Calculations on a substrate-free film with 6 layers of cations cut parallel to (001) from a theta-phase Al2O3 crystal (C2/m) (indexed on a 11.8 × 2.9 × 5.6 Å cell, 2×1 cell, with 1 × (O added as a peroxide) on each face per 34 Å² cell) with r²SCAN+rVV10 (remark: not checked against measurements) yield a mean bond length of peroxide O bound to 2 cations (at the surface) of 1.93 Å and a mean Bader charge of peroxide O bound to 2 cations (at the surface) of -0.86 e.

With r²SCAN with semicore states, we obtain for an O atom (bonded to 1 In and 3 Zn at 1.94 to 2.13 Å) in amorphous InGaZnO4 (defect-free, quenched sample 7) (remark: such values missed their lab check; a learned potential made the glass; the sign means little, as η is near 1) a ¹⁷O NMR quadrupolar coupling parameter C_Q of 1.25 MHz.

With r²SCAN+rVV10, we obtain for a top Hf atom (originally bonded to 6 F) carrying 2 C2H5 (the surface has 2 F fewer) on HfF4(100) (1.52 nm² supercell) a Bader partial charge on the hafnium atom of 2.61 e, a total Bader charge of the ligands of -0.98 e, a Δz(Hf), outward positive of 0.18 angstrom, a bond length from the Hf atom to its nearest bonded surface atom of 2.16 angstrom and a number of surface bonds retained by the Hf atom of 5.

Calculations on the reaction CoCp2 → Co(C5H5)* + C5H5* (CoCp2 = bis(cyclopentadienyl)cobalt) at a full inhibitor layer of aniline (bound by aniline → C6H6N* + ½ H2; 2.0 per nm²) on clean Co(0001) (10 Pa gas pressure, 1.47 nm² cell) with transition-state theory on rev-vdW-DF2//r²SCAN+rVV10 (remark: not checked against measurements; a surface atom is drawn up, over an unknown barrier; an upper limit; from a constrained structure, not a true saddle; its electronic state is in doubt; the final products' energy is unknown; the true top may be higher; with estimated vibrations) yield a lg(r_net / s⁻¹) per site, competing pathways excluded, T = 150 °C of -28.3, a lg(r_net / s⁻¹) per site, competing pathways excluded, T = 250 °C of -23.1 and a lg(r_net / s⁻¹) per site, competing pathways excluded, T = 350 °C of -19.6.

With PBEsol on r²SCAN geometries, we obtain for the recoil ejection of GeCl from the surface of Cl-terminated Si0.5Ge0.5(100)-(2×1) (one Cl per dimer atom) (kick along the outward normal to the group GeCl as a whole, which has 1 Ge-Ge and 2 Ge-Si bonds to the surface and whose Ge lies 2.07 Å below the highest atom, 1.22 nm² cell at 0 K) (remark: not checked against measurements) an energy to remove a neutral GeCl fragment to infinity without any relaxation of 5.19 eV.

With transition-state theory on rev-vdW-DF2//r²SCAN+rVV10, we obtain for RuO4 adsorbed on a full inhibitor layer of hexanethiol (bound by HexSH → C6H13S* + ½ H2; 5.7 per nm²) on clean Ru(0001) (surface cell area 1.57 nm²) (remark: not checked against measurements; each molecule is taken to wait as the bound ion; the adsorbed precursor is ionized, so this holds only at about one per cell; with estimated vibrations) an activation energy for molecular desorption from the Arrhenius equation at 250 °C of 0.83 eV, a log10 of the rate constant for non-dissociative desorption in s⁻¹ at 150 °C of 5.5, a log10 of the rate constant for non-dissociative desorption in s⁻¹ at 250 °C of 7.4 and a log10 of the rate constant for non-dissociative desorption in s⁻¹ at 350 °C of 8.7.

Calculations on Pd78Cu6Si16, amorphous phase (spin-degenerate calculation) with PBEsol on rescaled r²SCAN cells (remark: not checked against measurements; a learned potential made the glass) yield a ρ of 10.54 g cm⁻³.

Calculations on the point defect B_i in zinc-blende carborundum (defect charge +3, concentration 1e20 cm⁻³, carrier-phonon scattering not included) with r²SCAN + T-matrix and Boltzmann transport (remark: this method missed its lab check on dopants that give free carriers; the defect's scattering is probably a little low; may not be converged in the phonon mesh) yield a κph at 300 K for a 20 nm phonon-boundary scattering length of 29.4 W/(m·K), a κph at 300 K for a 100 nm phonon-boundary scattering length of 70.6 W/(m·K) and a κph at 300 K for a 1000 nm phonon-boundary scattering length of 160 W/(m·K).

Calculations on a free-standing (001) film of 2 cation layers cut from anatase (I41/amd) TiO2 (bare) with HSE06 on r²SCAN+rVV10 geometries (remark: not checked against measurements; these methods wrongly put other TiO2 phases below rutile) yield an E − E_bulk(rutile, P42/mnm) of 844.0 meV per cation and an E_bulk(parent crystal) − E_bulk(rutile, P42/mnm) of -91.7 meV per cation.

Calculations on CHCC_ads on tungsten (110) with r²SCAN+rVV10//rev-vdW-DF2 (remark: the same calculation in rev-vdW-DF2 missed its lab check) yield a formation energy referenced to gas-phase CH4 and H2 of 2.53 eV.

With r²SCAN on r²SCAN+rVV10 geometries, we obtain for a surface Ru atom (bonded to H, 6 Al and 4 Ru, and to C and B of the adsorbate; 0.1 Å above the adsorbate-free surface's top heavy atom; one of 2 alike) beside intact adsorbed BMe3 on clean RuAl(110) (adsorption density 1.00 nm⁻²) an atoms-in-molecules (AIM) charge on Ru in the ground state of -1.56 e and a final-state partial charge on Ru from Bader analysis, including the charge of the core hole of -1.42 e.

Calculations on the ZrCl2(NSi2H6) + Cl⁻ channel of DEA to gaseous ZrCl3(NSi2H6) with r²SCAN-D4//ωB97X-D3(BJ) (remark: not checked against measurements) yield an Eth (thermochemical, 0 K) of 1.45 eV.